PbGa2O4 (space group Cc, monoclinic), -1.5% isotropic strain within the (001) plane by PET-OMat-S (machine-learned potential) → energy relative to the unstrained cell 2.885 meV/atom, mean in-plane stress, positive in tension -1.976 GPa
Ge2SiN4 (space group Imma), -2% biaxial strain in the (001) plane by DFT (PBE) (remark: doubtful) → energy relative to the unstrained cell 10.89 meV/atom
In2Ga3AlP6 (space group Cm, monoclinic), -3% axial strain in the [010] direction by GFN1-xTB (tight binding) → energy relative to the unstrained cell 6.731 meV/atom, uniaxial stress, positive in tension -3.137 GPa
rock-salt AgCl (space group Fm-3m, cubic), -1.5% isotropic strain within the (110) plane by DFT (PBE) → energy relative to the unstrained cell 1.208 meV/atom, mean in-plane stress, positive in tension -0.491 GPa
CdZnO2 (space group P3m1), -1.5% biaxial strain in the (0001) plane by PBE+D3(BJ) → energy relative to the unstrained cell 3.174 meV/atom, mean in-plane stress, positive in tension -2.088 GPa
TaNb5N6 (space group Pmm2, orthorhombic), +1% isotropic strain within the (100) plane by DFT (PBEsol) → energy relative to the unstrained cell 4.193 meV/atom, mean in-plane stress, positive in tension 7.010 GPa
Fe2NiB (space group I-4, tetragonal), +1.5% isotropic strain within the (001) plane by SevenNet-l3i5 (machine-learned potential) → energy relative to the unstrained cell 3.592 meV/atom, mean in-plane stress, positive in tension 3.997 GPa
ordered Mg0.2Cd0.8Ag (space group P4/mmm, tetragonal), -3% isotropic strain within the (110) plane by PET-OMAD-S (machine-learned potential) → energy relative to the unstrained cell 18.09 meV/atom, mean in-plane stress, positive in tension -5.827 GPa
B2 TiRu (space group Pm-3m, cubic), -2.4% axial strain in the [110] direction by PET-OMat-S (machine-learned potential) → energy relative to the unstrained cell 6.919 meV/atom, uniaxial stress, positive in tension -6.322 GPa
In8PAs7 (space group I-42m), +0.75% biaxial strain in the (110) plane by DFT (PBEsol) → energy relative to the unstrained cell 0.865 meV/atom, mean in-plane stress, positive in tension 0.779 GPa
BaPbZr2O6 (space group Amm2, orthorhombic), (001) biaxial strain, ε∥ = +4.5%, ε⊥ = 0 by DFT (PBEsol) → energy relative to the unstrained cell 58.45 meV/atom, mean in-plane stress, positive in tension 13.12 GPa
ordered Ge0.75Si0.25 (space group P63mc, hexagonal), -1.6% isotropic strain within the (0001) plane by Tersoff (force field) → energy relative to the unstrained cell 6.959 meV/atom, mean in-plane stress, positive in tension -3.249 GPa
InGa2N2As (space group P3m1), -2% biaxial strain in the (11-20) plane by PET-MAD-S 1.6 (machine-learned potential) → energy relative to the unstrained cell 9.233 meV/atom, mean in-plane stress, positive in tension -4.688 GPa
PbPt2S2Te (space group P-4m2), +0.8% biaxial strain in the (100) plane by PET-OMAD-S (machine-learned potential) → energy relative to the unstrained cell 1.016 meV/atom, mean in-plane stress, positive in tension 0.820 GPa
CuNbO3 (space group R-3c, rhombohedral), -2% isotropic strain within the (0001) plane by DFT (PBE) → energy relative to the unstrained cell 10.07 meV/atom
SrSn2As2 (space group R-3m, rhombohedral), +1.6% isotropic strain within the (0001) plane by DFT (PBEsol) → energy relative to the unstrained cell 4.337 meV/atom, mean in-plane stress, positive in tension 1.590 GPa
ordered CdS0.5Se0.5 (space group C2/m, monoclinic), (100) biaxial strain, ε∥ = +1.5%, ε⊥ = 0 by PET-OMat-S (machine-learned potential) → energy relative to the unstrained cell 3.247 meV/atom, mean in-plane stress, positive in tension 1.494 GPa
ordered Mg0.25Cd0.5Hg0.25Se (space group Pmm2, orthorhombic), +1.5% axial strain in the [010] direction by DFT (PBE) → energy relative to the unstrained cell 0.791 meV/atom, uniaxial stress, positive in tension 0.626 GPa
LaAlO3 (space group Imma, orthorhombic), +1.2% isotropic strain within the (001) plane by MACE-MPA-0+D3(BJ) (machine-learned potential) → energy relative to the unstrained cell 4.021 meV/atom, mean in-plane stress, positive in tension 4.798 GPa
ordered In0.5Ga0.5S0.25Se0.75 (space group P3m1, trigonal), -3% axial strain along [11-20] at fixed cross-section by PBE+D3(BJ) → energy relative to the unstrained cell 5.939 meV/atom, uniaxial stress, positive in tension -2.516 GPa
SnTe2 (space group Fd-3m), -3% biaxial strain in the (001) plane by PET-MAD-S 1.6 (machine-learned potential) → energy relative to the unstrained cell 8.445 meV/atom, mean in-plane stress, positive in tension -1.382 GPa
MgZn5O6 (space group P31m, trigonal), +2% isotropic strain within the (10-10) plane by PET-OMAD-S (machine-learned potential) → energy relative to the unstrained cell 5.405 meV/atom, mean in-plane stress, positive in tension 3.690 GPa
ordered Ge0.25Si0.75O2 (space group C2/m, monoclinic), -2.4% isotropic strain within the (001) plane by rigid-ion Morse (force field) → energy relative to the unstrained cell 19.27 meV/atom, mean in-plane stress, positive in tension -15.27 GPa
SnSi3 (space group P-4m2), +1% biaxial strain in the (110) plane by DFT (PBE) → energy relative to the unstrained cell 1.768 meV/atom, mean in-plane stress, positive in tension 1.229 GPa
ordered Mg0.75Zn0.25Te0.875Se0.125 (space group Imm2, orthorhombic), -1.5% isotropic strain within the (001) plane by SevenNet-0 (machine-learned potential) → energy relative to the unstrained cell 3.261 meV/atom, mean in-plane stress, positive in tension -1.329 GPa
Sr2AlTaO6 (space group P4/mmm, tetragonal), +1% isotropic strain within the (001) plane by DFT (PBE) → energy relative to the unstrained cell 2.646 meV/atom, mean in-plane stress, positive in tension 3.536 GPa
Cu6Sn5 (space group C2/c), -3% biaxial strain in the (001) plane by MACE-MPA-0 (machine-learned potential) → energy relative to the unstrained cell 12.98 meV/atom, mean in-plane stress, positive in tension -3.954 GPa
In2BSb3 (space group Imm2), -1.2% uniaxial strain along [001] by PET-MAD-S 1.6 (machine-learned potential) → energy relative to the unstrained cell 0.677 meV/atom, uniaxial stress, positive in tension -0.668 GPa
Ti4C3 (space group R3m, rhombohedral), -2% axial strain in the [0001] direction by MACE-MPA-0 (machine-learned potential) → energy relative to the unstrained cell 3.892 meV/atom, uniaxial stress, positive in tension -5.275 GPa
NbSiC2 (space group P3m1, trigonal), -0.8% isotropic strain within the (0001) plane by PET-OMat-S (machine-learned potential) → energy relative to the unstrained cell 1.652 meV/atom, mean in-plane stress, positive in tension -2.724 GPa
HfPdSe4 (space group P2/m, monoclinic), +3% isotropic strain within the (100) plane by rev-vdW-DF2 → energy relative to the unstrained cell 11.65 meV/atom, mean in-plane stress, positive in tension 2.738 GPa
TiFe3Co2 (space group Cmmm, orthorhombic), -1% isotropic strain within the (010) plane by PET-OMat-S (machine-learned potential) → energy relative to the unstrained cell 2.162 meV/atom, mean in-plane stress, positive in tension -2.963 GPa